DFT results

MACE-MPA-0 (machine-learned potential) gives Be2SnGeSb4 (space group I-4) a Hill shear modulus of 24.69 GPa, a Hill-averaged Young's modulus of 64.96 GPa, an elastic constant C$_{11}$ of 78.22 GPa, an elastic constant C$_{12}$ of 46.77 GPa, an elastic constant C$_{13}$ of 48.29 GPa and an elastic constant C$_{33}$ of 85.45 GPa.

r2SCAN+D3(BJ)-ATM gives BaSr$_{2}$AlO$_{4}$F (space group #140) ((110) in-plane biaxial strain of -2.4%) a harmonic mean of the directional hole effective masses of 1.785 m₀, a strain energy E$_{s}$ of 11.86 meV atom⁻¹ and an average in-plane stress (tensile positive) of -5.589 GPa.

hybrid DFT (HSE06) predicts that Sr$_{2}$LuInTe$_{4}$ (space group #10) (P2/m chemical order, 46% hetero-pairs) has a calculated E$_{g}$ of 0.4 eV.

PET-MAD-S 1.6+D3(BJ) (machine-learned potential) predicts that CuInBr4 (space group C2/m) (+1.2% biaxial strain in the (100) plane) has a cell volume per atom of 27 Å³ per atom.

DFT (r2SCAN) predicts that LuSbO$_{3}$ (space group #160) has a cell volume per atom of 17 Å³ per atom.

DFT (PBEsol) predicts that PbCd$_{2}$Te$_{3}$ (space group #15) has an E$_{form}$ of -0.3 eV per atom.

hybrid DFT (HSE06) predicts that InGaAl3Sb5 (space group R3m) (R3m configuration, 7% heteroatomic pairs) (remark: doubtful: it includes the strain energy of another functional's geometry) has an E$_{rel}$ (reference: R3m ordering, 14% unlike pairs) of 0.674 meV atom⁻¹.

DFT-LDA predicts that C$_{16}$H$_{22}$Br$_{6}$F$_{2}$N$_{2}$Pb (space group #2) has a Hill shear modulus of 4.57 GPa, a Hill-averaged Young's modulus of 12.39 GPa and a ν (Hill average) of 0.354.

hybrid DFT (HSE06) gives LiZrPtGa (space group #216) a cell volume per atom of 16 Å³ per atom.

hybrid DFT (HSE06) gives LiVOsSn (space group #216) an E$_{form}$ of -0.3 eV per atom.

DFT (r2SCAN) gives AgIn (space group #99) (relaxed from Cmm2) a cell volume per atom of 21 Å³ per atom.

DFT (PBEsol) predicts that Sr$_{3}$ZnO$_{4}$ (space group #38) (same cell size and shape as Ba$_{3}$ZnO$_{4}$) has an energy at which optical absorption first reaches 10 per micrometre of 2.753 eV, a reflectivity R(λ = 589 nm) of 13.71 %, a 589 nm refractive index of 2.156, an extinction coefficient k at 589 nm of 0.182, a 193 nm refractive index of 1.683 and an extinction coefficient k at 193 nm of 0.899.

DFT (PBEsol) predicts that AgCo$_{5}$Al$_{6}$ (space group #65) has a calculated E$_{g}$ of 0.0 eV.

hybrid DFT (HSE06) gives C$_{12}$H$_{36}$Br$_{2}$P$_{4}$Tc (space group #121) (2 GPa) a net spin moment of 0.0 μB per atom.

MACE-MPA-0 (machine-learned potential) predicts that Ga3Al2P2Sb3 (space group I-4m2) (on the lattice of Ga3Al2As2Sb3) has an elastic constant C$_{44}$ of 39.94 GPa, a ν (Hill average) of 0.239, a polycrystalline longitudinal elastic wave velocity v$_{l}$ of 4.520 km/s, an isotropic aggregate V$_{S}$ of 2.646 km/s and a θ$_{D}$ from elastic constants of 290.5 K.

N12-SX predicts that C$_{6}$H$_{8}$B$_{2}$O$_{4}$ (space group #2) ((010) plane strained biaxially by +2.4%, remaining dimensions unchanged) has a calculated minimum vertical band gap of 4.485 eV.

MACE-MPA-0 (machine-learned potential) predicts that AcOH (space group #166) has an elastic constant C$_{44}$ of 24.99 GPa, a ν (Hill average) of 0.300, a polycrystalline longitudinal elastic wave velocity v$_{l}$ of 3.568 km/s, an isotropic aggregate V$_{S}$ of 1.907 km/s and a θ$_{D}$ from elastic constants of 241.0 K.

DFT (r2SCAN) gives K$_{3}$SiF$_{7}$ (space group #127) a calculated E$_{g}$ of 7.1 eV.

PBEsol+SOC predicts that Co$_{4}$Al$_{3}$Si (space group #123) has a near-Fermi-level density of states (DOS, window half-width ≈ 0.2 eV) of 0.519 states/eV per atom, a largest on-site spin moment of 0.444 Bohr magnetons and a max. abs. orbital moment on a single atom of 0.013 Bohr magnetons.

DFT (r2SCAN) gives MgAu2Ga (space group Fm-3m) a calculated E$_{g}$ of 0.0 eV.

EAM (force field) predicts that AgAl$_{5}$ (space group #164) has a Hill shear modulus of 27.65 GPa, a Hill-averaged Young's modulus of 75.01 GPa, an elastic constant C$_{11}$ of 127.5 GPa, an elastic constant C$_{12}$ of 69.75 GPa, an elastic constant C$_{13}$ of 65.55 GPa and an elastic constant C$_{33}$ of 128.4 GPa.

SOGGA predicts that WMo2Se4Te2 (space group P3m1) (+1.2% uniaxial strain along [11-20]) has an effective mass of electrons of 0.65 m₀.

DFT (PBEsol) predicts that ScMn$_{2}$Ge$_{4}$ (space group #139) has an E$_{form}$ of -0.2 eV per atom.

DFT (r2SCAN) gives TaMo$_{7}$ (space group #123) an a of 4.481 angstrom, a lattice constant c of 6.354 angstrom, a calculated density of 11.10 g cm⁻³, an average nearest-neighbor distance of 2.741 angstrom, a shortest Mo nearest-neighbour distance of 2.735 angstrom and a longest Mo bond length in the first coordination shell of 2.758 angstrom.